Calculated properties

Calculations on a gain peak (mostly the O-H stretch of weakly hydrogen-bonded OH bonded to Si; the higher in wavenumber of 2 such) in the infrared difference spectrum (after less before, reacting groups only, field normal to the surface, 20 cm-1 line width) of the step O-MoOCl3* + H2O → O-MoOCl2(OH)* + HCl (earlier: MoOCl4 binds at O-H and loses Cl as HCl) on OH-terminated α-cristobalite SiO2(101) with 4.9 single Si-OH groups per nm² (1.6 nm² cell) with r²SCAN+rVV10 (remark: such values missed their lab check in r2SCAN+rVV10; the product may have lower forms) yield a harmonic wavenumber of 3704 cm⁻¹.
Calculations on an O atom (bonded to 2 Ga and 1 Zn; 3.69 Å from the defect) at interstitial H (charge +1; as a hydroxyl; nearest metals Ga at 2.4 Å, Zn at 2.4 Å, Ga at 2.7 Å, Ga at 2.7 Å and Zn at 2.9 Å) in amorphous gallium zinc oxide with an atomic Ga:Zn ratio of 1:1 with HSE06 on r²SCAN geometries (remark: such values missed their lab check; a learned potential made the glass; includes a lasting rearrangement of the glass) yield an oxygen-17 quadrupolar coupling C_Q of 5.93 MHz.